Computed values

Task: estimate the HSE06 hybrid DFT result for tetragonal MoFe2Pt3(110) in P4/mmm, #123 (3.8 Å thick).
Answer: net magnetic moment 1.26 μB per atom

Task: estimate the r2SCAN meta-GGA result for a (100)-oriented film of NbPd8 (slab thickness ca. 8 Å, Miller indices {110} in the underlying cubic lattice, Ni substitution at the outermost Pd positions).
Answer: net magnetic moment 0.31 μB per atom

Q: What does HSE06 hybrid DFT give for orthorhombic PrIrGe in Pnma, #62?
A: The net magnetic moment is 0.67 μB per atom.

Task: estimate the DFT (PBEsol) result for the (101) surface of Fe5Co3Pd2 in P4/mmm (8.1 Å film).
Answer: net magnetic moment 2.03 μB per atom

Task: estimate the DFT (PBEsol) result for orthorhombic GdRu2B2 in Fddd, #70.
Answer: net magnetic moment 1.40 μB per atom

Q: What does r2SCAN meta-GGA give for rhombohedral Co2Al3 in R-3m, #166?
A: The net magnetic moment is 0.38 μB per atom.

Q: What does r2SCAN meta-GGA give for orthorhombic ZrCo2P2 in Fmmm, #69?
A: The net magnetic moment is 0.27 μB per atom.

Q: What does r2SCAN meta-GGA give for rhombohedral LiFeTi2O6 in R3, #146 (remark: not the ground state)?
A: The net magnetic moment is 0.50 μB per atom.

Task: estimate the DFT (PBEsol) result for monoclinic Co2Cu5(100) in C2/m, #12 (12.3 Å thick).
Answer: net magnetic moment 0.45 μB per atom

Q: What does HISS give for NiF3 in R-3?
A: The net magnetic moment is 0.25 μB per atom.

Task: estimate the optPBE-vdW result for monoclinic NiNbO4(100) in C2/m, #12 (11.4 Å thick).
Answer: net magnetic moment 0.11 μB per atom

Q: What does DFT (PBEsol) give for a (11-20)-oriented film of CoCu2Al (thickness ≈ 8 Å, In substituted for the outermost Al)?
A: The net magnetic moment is 0.32 μB per atom.